Relaxed structures from a DFT study of interstitial O near the interface of amorphous Al2O3 on bixbyite In2O3(001)

They can include metastable forms and reference structures, such as a clean host or a free molecule. Learned potentials proposed many of the starting structures, and made any amorphous part.

A periodic cell (Al88In96O277), relaxed in HSE06:
461
Lattice="10.1571 10.1571 0 -10.1571 10.1571 0 0 0 26.5713" pbc="T T T"
O -0.586 3.231 0.004
O -0.423 13.337 0.063
O -3.704 4.001 0.17
O 1.949 4.484 0.241
O -4.227 14.053 0.236
O 1.998 14.696 0.285
O -6.281 9.516 0.353
O 3.89 9.488 0.373
In -7.471 7.795 0.953
In 2.674 7.798 0.956
In -2.296 2.69 1.132
In 0.079 4.951 1.094
In -2.55 7.77 1.14
In 0.221 9.826 1.074
In 0.117 15.124 1.1
In 0.206 20 1.079
In 7.617 7.744 1.154
In -4.85 10.773 1.222
In -2.145 12.783 1.161
In 2.72 12.96 1.248
In 2.683 2.791 1.258
In -4.798 5.443 1.267
In 5.296 10.732 1.268
In 5.237 5.567 1.352
O -0.852 1.246 2.112
O -3.843 9.123 2.124
O 6.324 9.089 2.146
O -0.795 11.374 2.147
O 1.182 6.427 2.151
O 1.213 16.607 2.158
O -6.141 6.81 2.325
O -6.029 14.249 2.277
O 4.21 14.212 2.253
O 3.954 6.867 2.422
O -8.437 9.191 2.417
O 1.714 9.171 2.425
O -1.431 4.138 2.491
O -3.36 6.362 2.526
O -1.086 8.665 2.473
O -6.474 11.522 2.538
O -1.372 14.281 2.524
O -3.377 16.502 2.547
O -1.078 18.823 2.485
O 3.663 11.506 2.564
O -3.635 11.918 2.615
O 6.497 11.888 2.643
O 1.34 3.637 2.681
O 1.399 13.798 2.704
In -2.33 10.286 3.341
In 7.83 10.282 3.336
In 2.669 15.417 3.326
In 2.61 5.245 3.361
In -0.195 2.676 3.696
In -4.633 7.783 3.663
In 0.473 7.767 3.657
In 5.533 7.796 3.713
In -0.149 12.852 3.726
In 0.488 17.927 3.66
In 4.916 12.847 3.778
In -5.238 12.864 3.759
In -7.485 10.327 3.991
In 2.666 10.32 4.005
In -2.37 5.237 4.066
In -2.357 15.384 4.073
O 1.353 1.71 4.835
O -1.056 6.817 4.811
O -6.149 8.739 4.756
O 4.008 8.749 4.79
O 6.444 13.847 4.836
O -3.717 13.85 4.832
O -1.046 16.971 4.812
O 3.652 4.146 4.934
O 1.711 6.373 4.901
O -3.368 9.2 4.856
O 6.796 9.205 4.874
O -1.409 11.443 4.878
O 8.746 11.435 4.878
O 1.359 11.863 4.859
O 3.662 14.306 4.924
O 1.735 16.525 4.889
O -3.841 6.451 5.233
O -8.898 9.122 5.21
O 1.251 9.12 5.212
O -0.955 4.043 5.266
O 6.327 6.448 5.252
O -6.052 11.505 5.267
O 4.102 11.506 5.292
O -0.952 14.201 5.289
In 0.159 0.503 6.227
In -2.38 2.706 6.239
In 2.689 2.709 6.237
In 0.147 5.594 6.239
In -7.481 7.788 6.22
In -2.407 7.787 6.216
In 2.666 7.792 6.232
In 7.761 7.787 6.226
In -4.93 9.979 6.21
In 5.226 9.982 6.231
In 0.155 10.659 6.237
In -2.382 12.86 6.241
In 2.694 12.872 6.245
In 5.222 15.07 6.248
In 0.163 15.756 6.235
In -4.938 15.068 6.253
O 1.268 4.057 7.211
O 4.092 6.45 7.203
O -6.06 6.45 7.203
O -0.978 9.127 7.179
O -3.819 11.527 7.184
O 6.344 11.529 7.192
O 1.274 14.216 7.215
O -0.971 19.286 7.181
O -6.514 9.216 7.544
O -1.036 1.733 7.641
O -3.36 4.134 7.562
O -1.43 6.372 7.559
O -3.751 8.764 7.621
O 6.409 8.763 7.632
O 3.64 9.213 7.559
O -8.438 11.447 7.586
O 1.717 11.448 7.596
O -1.04 11.889 7.647
O -3.362 14.289 7.563
O -1.422 16.528 7.563
O 1.332 6.824 7.656
O -6.131 13.831 7.684
O 4.029 13.835 7.685
O 1.338 16.984 7.651
In 2.68 5.251 8.44
In -2.405 10.332 8.406
In 7.758 10.333 8.408
In 2.683 15.411 8.441
In 0.498 2.711 8.766
In -5.295 7.804 8.753
In -0.211 7.794 8.767
In 4.861 7.802 8.759
In -4.586 12.87 8.782
In 0.499 12.869 8.77
In 5.573 12.871 8.784
In -0.206 17.949 8.768
In -2.39 5.255 9.097
In -7.48 10.33 9.11
In 2.675 10.331 9.119
In -2.388 15.411 9.097
O -3.745 6.833 9.833
O 6.412 6.83 9.836
O -1.044 3.672 9.867
O 1.325 8.768 9.894
O -1.435 9.221 9.931
O 8.724 9.218 9.932
O -3.367 11.452 9.939
O 6.792 11.451 9.941
O -6.142 11.894 9.931
O 4.017 11.894 9.935
O -1.042 13.829 9.871
O 1.328 18.925 9.889
O 1.708 4.134 9.982
O 3.633 6.394 9.963
O 1.709 14.293 9.985
O 3.633 16.554 9.963
O -3.789 4.075 10.303
O -0.968 6.442 10.328
O -6.073 9.161 10.314
O 4.083 9.16 10.322
O -3.788 14.231 10.303
O -0.966 16.598 10.332
O 1.251 1.37 10.353
O 1.252 11.529 10.361
In -2.378 2.72 11.281
In 2.678 2.69 11.344
In 0.136 4.886 11.299
In -4.912 5.615 11.277
In 5.246 5.614 11.279
In -7.476 7.83 11.301
In -2.434 7.803 11.274
In 2.68 7.828 11.303
In 7.722 7.799 11.277
In 0.118 10.006 11.305
In -4.964 10.699 11.325
In 5.194 10.696 11.327
In 2.68 12.848 11.348
In -2.377 12.879 11.282
In 0.137 15.043 11.304
In 0.117 20.163 11.303
O -3.868 9.149 12.221
O 6.289 9.145 12.224
O -6.025 14.202 12.164
O 4.133 14.203 12.165
O 1.233 6.434 12.34
O 1.234 16.592 12.345
O -0.988 1.376 12.373
O -0.986 11.535 12.376
O -1.409 4.127 12.627
O -3.361 6.377 12.593
O -1.064 8.779 12.629
O -3.74 11.978 12.632
O 6.417 11.974 12.633
O -1.406 14.283 12.636
O -3.361 16.53 12.6
O -1.066 18.935 12.629
O 1.351 3.655 12.742
O -6.131 6.88 12.679
O 4.026 6.878 12.681
O -8.481 9.196 12.655
O 1.677 9.194 12.661
O 1.353 13.813 12.748
O -6.537 11.47 12.839
O 3.619 11.468 12.843
In 2.731 5.274 13.376
In -2.486 10.294 13.427
In 7.67 10.289 13.43
In 2.735 15.433 13.38
In 0.389 7.75 13.786
In 0.384 17.907 13.785
In -0.169 2.73 13.906
In -4.639 7.75 13.92
In 5.517 7.744 13.926
In -5.241 12.892 13.856
In -0.165 12.888 13.913
In 4.916 12.889 13.856
In -2.293 5.314 14.138
In -2.291 15.467 14.147
In -7.595 10.217 14.275
In 2.566 10.216 14.281
O 3.817 4.248 14.805
O -1.246 6.987 14.847
O 3.817 14.402 14.806
O -3.174 8.958 14.87
O 6.981 8.952 14.875
O -1.244 17.139 14.854
O -5.989 9.05 14.973
O 4.166 9.044 14.983
O 1.05 1.401 15.061
O -3.447 3.565 15.08
O 1.057 11.56 15.07
O -3.447 13.731 15.087
O -4.05 6.141 15.232
O 6.116 6.146 15.25
O 2.124 6.273 15.234
O -1.483 11.282 15.198
O 8.669 11.277 15.197
O -4.358 11.405 15.203
O 5.793 11.396 15.206
O 2.133 16.427 15.244
O -0.824 4.166 15.308
O -0.821 14.314 15.328
O 1.103 8.893 15.435
O 1.101 19.049 15.426
Al -2.907 12.161 15.786
Al 7.244 12.153 15.785
Al -2.156 8.07 15.938
Al 7.994 8.059 15.945
Al -0.023 0.161 16.079
Al -5.378 10.29 16.077
Al -0.018 10.326 16.085
Al 4.779 10.283 16.089
Al -4.142 4.737 16.238
O -6.823 11.308 16.233
O 3.337 11.304 16.248
Al 3.043 4.921 16.272
Al -4.135 14.898 16.258
Al 3.047 15.077 16.277
O 1.589 3.857 16.402
O 1.595 14.013 16.417
Al 1.91 2.076 16.707
Al 0.044 4.769 16.696
Al 1.659 7.291 16.655
Al 1.918 12.234 16.718
Al 0.048 14.918 16.716
Al 1.663 17.443 16.659
O -1.019 9.057 16.912
O -1.021 19.205 16.911
O 4.624 14.244 17.111
O -5.535 14.254 17.122
O 0.096 6.498 17.178
O 0.104 16.649 17.189
O -3.095 7.602 17.346
O -2.716 4.876 17.382
O 7.064 7.598 17.365
O -2.701 15.029 17.398
O 0.635 1.058 17.512
O 0.643 11.219 17.524
O 2.838 6.116 17.616
O -4.583 9.894 17.575
O 5.569 9.889 17.591
O -2.858 12.217 17.554
O 7.295 12.208 17.555
O 2.852 16.273 17.628
O 1.461 8.479 18.028
O 1.459 18.646 18.012
O -0.418 3.922 18.276
O -0.396 14.084 18.314
O 2.442 2.76 18.445
Al -2.176 3.475 18.393
Al -2.57 6.319 18.388
Al -0.298 8.134 18.351
Al -2.164 13.625 18.415
Al -2.564 16.472 18.408
Al -0.296 18.285 18.352
O 2.458 12.92 18.46
Al -4.299 8.298 18.566
Al 5.85 8.283 18.585
Al -6 13.349 18.555
Al 4.175 13.355 18.554
Al -3.652 10.971 18.712
Al 6.512 10.963 18.72
O -6.012 7.995 18.961
O 4.143 7.966 18.97
Al 1.073 3.586 19.304
Al -7.558 8.708 19.334
Al 2.614 8.701 19.344
Al -9.398 10.852 19.253
Al 0.77 10.85 19.263
Al 1.102 13.736 19.342
Al 3.286 6.168 19.387
O -3.947 6.593 19.392
O 6.222 6.591 19.415
O -1.261 6.953 19.435
O -5.157 11.959 19.363
O 5.02 11.974 19.388
Al 3.374 16.383 19.38
O -1.251 17.103 19.451
O -3.334 9.408 19.586
O 6.817 9.402 19.602
O -0.414 9.534 19.598
O 4.296 14.726 19.642
O -0.419 19.685 19.597
O -3.224 3.901 19.716
O 4.264 4.541 19.67
O -3.225 14.064 19.727
O -7.7 10.413 19.754
O 2.47 10.409 19.762
O -2.438 11.601 20.034
O 0.293 2.185 20.13
O 1.819 4.943 20.123
O 7.724 11.598 20.052
O 0.311 12.339 20.155
O 1.897 15.022 20.241
O 2.134 7.345 20.335
O 2.118 17.476 20.284
Al -4.214 5.312 20.588
Al -1.914 9.836 20.646
Al -4.215 15.472 20.604
Al 8.238 9.81 20.66
Al -6.219 11.169 20.759
Al 3.931 11.163 20.779
Al -3.646 12.725 20.924
Al 6.463 12.722 20.909
O 4.289 6.224 21.233
O -5.869 6.272 21.199
Al -1.599 6.784 21.238
Al -1.581 16.93 21.257
Al 3.725 4.231 21.443
Al 3.68 14.403 21.392
Al -0.948 2.247 21.498
O -7.05 12.627 21.508
O 3.104 12.632 21.503
Al 1.647 6.152 21.614
Al -0.869 12.42 21.56
Al 1.687 16.325 21.623
O -2.851 5.675 21.725
O -4.608 11.376 21.716
O 5.525 11.377 21.738
O -2.847 15.833 21.747
O -2.257 8.375 21.788
O 7.902 8.353 21.813
O -6.412 9.508 21.77
O 3.745 9.483 21.79
O -4.687 14.095 21.801
O 5.437 14.107 21.778
O -0.115 6.124 21.984
O -0.963 10.69 22.009
O 9.169 10.682 22.001
O -0.079 16.275 21.981
O -2.432 2.929 22.107
O -2.374 13.101 22.108
Al -6.16 7.727 22.189
Al 3.978 7.694 22.19
O 0.095 3.384 22.426
O 0.18 13.538 22.49
O 2.401 4.657 22.569
Al 1.767 2.856 22.749
O 2.501 14.838 22.672
Al 1.854 13.018 22.814
O 2.41 7.312 22.886
O -8.677 11.135 22.933
O 2.41 17.518 22.853
O 1.517 11.131 22.967
Al -3.222 4.234 23.082
Al -3.167 14.413 23.09
Al 2.958 10.149 23.219
Al -7.223 10.178 23.187
Al -3.201 8.3 23.334
Al -0.007 0.085 23.396
Al -0.204 4.941 23.363
Al 6.949 8.266 23.365
Al 0.023 10.242 23.4
Al -0.134 15.117 23.38
O -4.92 7.744 23.475
O 5.226 7.688 23.484
Al -4.415 11.327 23.456
Al 5.743 11.349 23.48
O 0.137 8.589 23.966
O -3.243 10.026 23.985
O 6.895 10.009 23.989
O 0.112 18.741 23.964
O -6.045 11.103 24.108
O 4.127 11.079 24.138
O -1.66 14.861 24.119
O -1.718 4.679 24.155
O -4.015 5.402 24.17
O -3.994 12.864 24.158
O 6.162 12.893 24.175
O -3.998 15.493 24.248
O -2.188 7.4 24.431
O 1.548 3.178 24.537
O 0.835 5.89 24.543
O -2.217 17.532 24.492
Al 1.773 17.868 24.537
Al 1.78 7.704 24.556
O -7.65 9.366 24.638
O 1.692 13.321 24.596
O 0.903 16.039 24.555
O 2.535 9.339 24.67
O -0.69 1.062 24.77
O -0.645 11.226 24.779
Al 4.829 6.334 24.873
Al -5.308 6.363 24.894
O 3.966 4.576 24.966
Al 2.231 4.857 25.122
Al -2.642 5.825 25.239
Al 2.35 15.039 25.168
O 4.128 14.758 25.298
Al -2.604 15.896 25.314
Al -0.692 7.792 25.396
Al -2.214 10.53 25.374
Al 7.917 10.505 25.384
Al -5.127 13.405 25.367
Al -0.694 17.956 25.415
O 3.147 6.821 25.524
O 3.163 16.993 25.455
Al 0.429 2.26 25.567
Al 0.531 12.392 25.565
Al 5.272 13.431 25.589
Al -6.963 10.637 25.748
Al 3.255 10.631 25.763
O -4.114 6.73 26.291
O 5.973 6.709 26.333
O 0.883 8.088 26.339
O -1.533 9.167 26.311
O 8.625 9.168 26.334
O 0.912 18.268 26.328
O -6.043 12.182 26.379
O 4.227 12.174 26.45
O -1.357 6.358 26.539
O -8.606 11.337 26.52
O 1.629 11.308 26.526
O 6.945 11.324 26.535
O -3.165 11.357 26.543
O -2.871 14.44 26.538
O -1.283 16.556 26.568

A periodic cell (Al88In96O277, charge -1, net moment 1 μB), relaxed in HSE06:
461
Lattice="10.1571 10.1571 0 -10.1571 10.1571 0 0 0 26.5713" pbc="T T T"
O -0.562 13.394 0.009
O -3.749 3.971 0.188
O 1.939 4.458 0.24
O -3.733 14.16 0.15
O 3.867 9.488 0.346
O 1.94 14.581 0.294
O -6.29 9.492 0.361
In 2.714 7.736 0.925
In -7.484 7.799 0.965
In -2.305 2.684 1.125
In 0.075 4.929 1.069
In 0.325 9.858 1.129
In -2.319 12.879 1.089
In 0.204 20.001 1.076
In 2.707 2.773 1.245
In -2.505 7.772 1.167
In 7.609 7.763 1.151
In 5.274 10.739 1.245
In 0.108 15.113 1.151
In -4.8 5.423 1.294
In 5.367 5.432 1.287
In -4.868 10.729 1.251
In 2.565 12.862 1.366
O -1.077 11.351 1.959
O -0.852 1.244 2.101
O 1.173 6.35 2.145
O -3.833 9.093 2.138
O 6.304 9.096 2.129
O 1.221 16.672 2.111
O -5.967 14.191 2.235
O -6.126 6.82 2.347
O 4.019 6.763 2.336
O 4.167 14.199 2.262
O 1.818 8.959 2.431
O -8.448 9.209 2.426
O 1.065 11.462 2.39
O -1.422 4.123 2.484
O -3.345 6.35 2.533
O -1.039 8.676 2.489
O -1.43 14.273 2.491
O -3.352 16.506 2.534
O -1.088 18.832 2.477
O -6.498 11.494 2.558
O 3.714 11.49 2.588
O -3.695 11.893 2.631
O 6.502 11.892 2.634
O 1.377 3.594 2.685
O 1.339 14.028 2.792
In 2.643 5.226 3.313
In -2.346 10.285 3.334
In 7.813 10.288 3.326
In 2.708 15.475 3.353
In 0.502 7.724 3.639
In -0.185 2.67 3.685
In -4.623 7.775 3.678
In 5.503 7.778 3.671
In -0.103 12.828 3.689
In 0.484 17.941 3.652
In -5.246 12.841 3.768
In 4.92 12.855 3.781
In 2.564 10.357 3.943
In -7.495 10.328 4.006
In -2.352 5.228 4.065
In -2.352 15.381 4.065
O -1.043 6.808 4.814
O -6.141 8.74 4.769
O 3.999 8.753 4.761
O -1.379 11.447 4.838
O -3.717 13.844 4.833
O 6.458 13.852 4.837
O -1.042 16.978 4.805
O 1.346 1.714 4.855
O 3.657 4.14 4.914
O 1.739 6.355 4.888
O -3.36 9.202 4.867
O 6.788 9.198 4.854
O 8.744 11.433 4.872
O 1.736 16.562 4.895
O 1.366 11.934 4.991
O 3.69 14.337 4.954
O 6.322 6.446 5.232
O -3.824 6.455 5.244
O -8.9 9.132 5.22
O 1.238 9.136 5.2
O -0.941 4.037 5.265
O -6.06 11.502 5.291
O 4.101 11.522 5.293
O -0.951 14.209 5.276
In 0.152 0.508 6.229
In -2.378 2.703 6.232
In 2.687 2.715 6.234
In 0.165 5.595 6.226
In -7.481 7.802 6.23
In -2.388 7.792 6.215
In 2.674 7.805 6.199
In 7.752 7.79 6.203
In -4.924 9.979 6.214
In 5.211 9.984 6.194
In 0.171 10.676 6.249
In -2.364 12.863 6.216
In -4.934 15.068 6.237
In 0.168 15.754 6.222
In -4.92 4.924 6.259
In 2.723 12.888 6.279
O 1.273 4.062 7.216
O 4.096 6.449 7.194
O -6.054 6.462 7.215
O -0.968 9.136 7.185
O -3.803 11.529 7.177
O 6.341 11.529 7.189
O 1.279 14.239 7.242
O -0.979 19.29 7.177
O -1.038 1.737 7.645
O -3.349 4.134 7.567
O -1.418 6.375 7.563
O 1.341 6.835 7.643
O -3.741 8.766 7.628
O 6.404 8.766 7.615
O -6.507 9.225 7.555
O 3.639 9.212 7.555
O -8.44 11.452 7.596
O -1.037 11.898 7.645
O -3.356 14.289 7.557
O -1.422 16.536 7.555
O 1.727 11.458 7.65
O -6.128 13.834 7.677
O 4.042 13.854 7.717
O 1.339 16.998 7.655
In 2.686 5.261 8.429
In -2.396 10.338 8.402
In 7.748 10.331 8.396
In 2.681 15.426 8.45
In 4.862 7.806 8.741
In 0.501 2.715 8.766
In -5.288 7.811 8.756
In -0.201 7.797 8.762
In -4.577 12.873 8.767
In 0.507 12.874 8.777
In 5.583 12.87 8.786
In -0.21 17.955 8.758
In -2.381 5.258 9.096
In -7.478 10.336 9.113
In 2.685 10.329 9.129
In -2.384 15.414 9.084
O -3.74 6.834 9.838
O 6.413 6.835 9.83
O -1.036 3.675 9.874
O 1.328 8.767 9.901
O -1.43 9.224 9.934
O 8.722 9.224 9.929
O -3.363 11.455 9.937
O 6.8 11.452 9.945
O -6.135 11.901 9.931
O 4.027 11.898 9.949
O -1.039 13.833 9.873
O 1.327 18.93 9.893
O 1.714 4.142 9.983
O 3.636 6.398 9.961
O 1.715 14.301 10.002
O 3.638 16.562 9.973
O -3.779 4.079 10.31
O -0.961 6.446 10.332
O -6.072 9.167 10.322
O 4.091 9.16 10.325
O -3.785 14.235 10.299
O -0.965 16.602 10.328
O 1.255 1.376 10.361
O 1.256 11.533 10.389
In -2.372 2.722 11.283
In 2.684 2.697 11.341
In 0.143 4.889 11.301
In -4.908 5.617 11.279
In 5.249 5.618 11.27
In -7.474 7.835 11.304
In -2.43 7.805 11.273
In 2.685 7.829 11.302
In 7.724 7.803 11.268
In 0.12 10.008 11.308
In -4.959 10.704 11.32
In 5.2 10.7 11.329
In -2.376 12.883 11.277
In 0.139 15.049 11.303
In 0.118 20.166 11.299
In 2.683 12.852 11.354
O 6.293 9.149 12.227
O -3.866 9.152 12.222
O -6.02 14.208 12.166
O 4.14 14.207 12.173
O 1.237 6.434 12.35
O 1.236 16.597 12.348
O -0.982 1.379 12.379
O -0.991 11.537 12.38
O -1.401 4.129 12.636
O -3.357 6.38 12.6
O -1.063 8.781 12.633
O -3.74 11.981 12.631
O 6.424 11.978 12.639
O -1.405 14.287 12.632
O -3.359 16.535 12.595
O -1.063 18.938 12.627
O 1.357 3.658 12.747
O -6.13 6.884 12.685
O 4.029 6.88 12.681
O -8.48 9.2 12.66
O 1.681 9.193 12.663
O -6.537 11.474 12.841
O 1.356 13.82 12.757
O 3.625 11.472 12.851
In 2.739 5.278 13.381
In -2.487 10.294 13.428
In 7.676 10.292 13.43
In 2.736 15.437 13.382
In 0.389 7.753 13.788
In 0.387 17.913 13.786
In -0.162 2.734 13.911
In -4.637 7.749 13.923
In 5.522 7.75 13.921
In -5.24 12.893 13.854
In -0.165 12.891 13.909
In 4.92 12.893 13.86
In -2.289 5.313 14.145
In -2.291 15.472 14.141
In -7.593 10.222 14.278
In 2.566 10.218 14.28
O 3.817 4.246 14.808
O 3.82 14.407 14.811
O -1.243 6.985 14.853
O -3.173 8.955 14.873
O 6.986 8.956 14.875
O -1.244 17.144 14.851
O 4.17 9.048 14.979
O -5.99 9.051 14.977
O 1.054 1.404 15.07
O -3.444 3.571 15.089
O 1.053 11.56 15.066
O -3.446 13.727 15.084
O -4.042 6.144 15.244
O 6.113 6.144 15.242
O 2.141 6.274 15.248
O -1.486 11.279 15.2
O 8.673 11.279 15.202
O -4.361 11.401 15.203
O 5.797 11.403 15.211
O 2.133 16.432 15.245
O -0.821 4.159 15.324
O -0.824 14.319 15.319
O 1.103 8.895 15.432
O 1.102 19.053 15.433
Al -2.911 12.157 15.785
Al 7.25 12.157 15.79
Al -2.16 8.064 15.942
Al 7.999 8.065 15.945
Al -0.019 0.166 16.086
Al -5.379 10.289 16.083
Al -0.02 10.322 16.081
Al 4.779 10.288 16.085
O -6.821 11.309 16.244
O 3.335 11.306 16.242
Al -4.135 14.897 16.25
Al -4.136 4.74 16.253
Al 3.048 4.92 16.28
Al 3.045 15.078 16.279
O 1.594 3.857 16.409
O 1.59 14.014 16.406
Al 1.914 2.078 16.718
Al 0.047 4.761 16.713
Al 1.665 7.284 16.666
Al 1.912 12.235 16.713
Al 0.043 14.921 16.707
Al 1.66 17.443 16.664
O -1.019 9.051 16.911
O -1.018 19.21 16.916
O -5.531 14.248 17.117
O 4.626 14.249 17.12
O 0.102 6.492 17.185
O 0.097 16.651 17.184
O -2.704 4.873 17.395
O -3.093 7.599 17.357
O 7.067 7.6 17.36
O -2.705 15.032 17.391
O 0.637 1.062 17.523
O 0.637 11.218 17.517
O 2.844 6.11 17.635
O -4.588 9.89 17.581
O 5.572 9.89 17.583
O -2.864 12.212 17.552
O 7.3 12.212 17.558
O 2.839 16.269 17.629
O 1.46 8.484 18.02
O 1.458 18.638 18.025
O -0.402 3.925 18.305
O -0.408 14.081 18.294
Al -2.167 3.47 18.412
Al -2.564 6.319 18.401
Al -0.297 8.133 18.353
O 2.448 12.921 18.45
Al -2.171 13.626 18.405
Al -2.565 16.473 18.404
Al -0.298 18.288 18.358
O 2.449 2.765 18.456
Al -4.307 8.287 18.577
Al 5.853 8.289 18.578
Al 4.165 13.35 18.557
Al -5.991 13.353 18.557
Al -3.653 10.966 18.715
Al 6.505 10.967 18.72
O -6.018 7.979 18.966
O 4.139 7.985 18.969
Al 1.09 3.578 19.339
Al -7.552 8.704 19.347
Al 2.598 8.702 19.349
Al -9.397 10.852 19.265
Al 0.76 10.853 19.257
Al 1.087 13.742 19.324
Al 3.345 6.206 19.396
O -3.941 6.591 19.401
O 6.21 6.59 19.399
O -1.253 6.95 19.445
O -5.151 11.964 19.374
O 5.004 11.96 19.373
Al 3.315 16.346 19.395
O -1.254 17.105 19.45
O -3.341 9.404 19.592
O 6.817 9.404 19.596
O -0.42 9.533 19.591
O -0.42 19.689 19.599
O -3.225 3.9 19.726
O 4.281 4.557 19.654
O -3.229 14.06 19.717
O 4.28 14.708 19.659
O -7.698 10.412 19.755
O 2.456 10.412 19.755
O -2.443 11.599 20.038
O 7.714 11.598 20.048
O 0.298 12.343 20.137
O 0.296 2.183 20.153
O 1.869 4.88 20.222
O 1.856 15.07 20.175
O 2.111 7.318 20.302
O 2.118 17.491 20.318
Al -4.212 5.318 20.601
Al -4.215 15.471 20.598
Al -1.919 9.826 20.651
Al 8.238 9.825 20.657
Al -6.225 11.164 20.774
Al 3.931 11.167 20.771
Al -3.673 12.723 20.916
Al 6.49 12.724 20.924
O -5.865 6.253 21.211
O 4.287 6.259 21.207
Al -1.59 6.78 21.253
Al -1.582 16.932 21.262
Al 3.696 4.232 21.413
Al 3.71 14.39 21.416
Al -0.905 2.257 21.55
Al -0.907 12.417 21.53
O -7.059 12.628 21.496
O 3.098 12.633 21.496
Al 1.664 6.15 21.633
Al 1.667 16.315 21.634
O -2.844 5.671 21.732
O -4.625 11.382 21.732
O 5.529 11.388 21.735
O -2.842 15.826 21.727
O -2.261 8.369 21.791
O 7.899 8.366 21.795
O -6.417 9.495 21.772
O 3.734 9.499 21.77
O -4.707 14.102 21.783
O 5.455 14.101 21.792
O -0.104 6.112 21.992
O -0.971 10.689 21.993
O 9.18 10.686 22.008
O -0.095 16.274 22.009
O -2.405 2.934 22.123
O -2.404 13.094 22.104
Al -6.167 7.711 22.194
Al 3.982 7.715 22.197
O 0.135 13.552 22.443
O 0.138 3.385 22.478
O 2.466 14.832 22.613
O 2.483 4.659 22.658
Al 1.816 2.851 22.793
Al 1.807 13.028 22.784
O 2.402 7.323 22.859
O -8.658 11.124 22.936
O 2.413 17.496 22.875
O 1.492 11.146 22.958
Al -3.219 4.233 23.107
Al -3.201 14.393 23.088
Al -7.212 10.153 23.203
Al 2.939 10.171 23.197
Al -3.216 8.309 23.34
Al 6.94 8.307 23.339
Al 0.011 0.081 23.401
Al -0.192 4.95 23.394
Al -0.004 10.26 23.406
Al -0.158 15.098 23.41
O -4.932 7.741 23.482
O 5.228 7.73 23.474
Al -4.419 11.352 23.479
Al 5.726 11.367 23.483
O 0.129 8.602 23.963
O -3.254 10.03 23.977
O 6.896 10.037 23.975
O 0.123 18.739 23.957
O -6.042 11.084 24.121
O 4.101 11.114 24.115
O -1.719 4.696 24.166
O -4.022 5.409 24.174
O -3.994 12.899 24.159
O 6.147 12.904 24.191
O -1.7 14.849 24.161
O -4.007 15.553 24.172
O -2.192 7.417 24.435
O -2.2 17.569 24.438
O 0.878 5.858 24.544
Al 1.772 7.7 24.541
O 1.578 13.383 24.547
O 1.636 3.145 24.571
O 2.565 9.312 24.624
O 0.882 16.047 24.573
Al 1.77 17.859 24.553
O -7.643 9.351 24.657
O -0.71 11.251 24.749
O -0.668 1.06 24.773
Al -5.33 6.34 24.913
Al 4.84 6.336 24.893
Al 2.321 4.846 25.14
O 4.101 4.572 25.243
Al -2.654 5.854 25.241
Al 2.305 15.015 25.209
Al -2.642 15.993 25.243
O 4.085 14.742 25.256
Al -0.693 7.824 25.412
Al -2.236 10.516 25.392
Al 7.924 10.516 25.375
Al -0.696 17.958 25.406
O 3.15 6.795 25.464
Al 0.449 12.429 25.55
O 3.141 16.975 25.5
Al 0.465 2.257 25.574
Al -4.905 13.418 25.569
Al 5.217 13.411 25.609
Al 3.223 10.637 25.737
Al -6.929 10.638 25.752
O -4.129 6.705 26.303
O 6.026 6.714 26.293
O 0.905 8.07 26.319
O -1.533 9.17 26.326
O 8.614 9.166 26.318
O 0.883 18.269 26.327
O 1.589 11.294 26.352
O -5.957 12.167 26.43
O -1.359 6.362 26.537
O -8.573 11.332 26.524
O -3.261 11.344 26.492
O 6.94 11.321 26.523
O 4.175 12.166 26.469
O -1.36 16.522 26.544
O -0.593 3.214 26.555
